Calculations on WMoNb2Ta8 (space group I4/mmm) with vdW-DF (remark: doubtful: it includes the strain energy of another functional's geometry) yield an E_mix (ref. Ta4NbW and Ta4NbMo, both P4/mmm) of 0.720 meV per atom.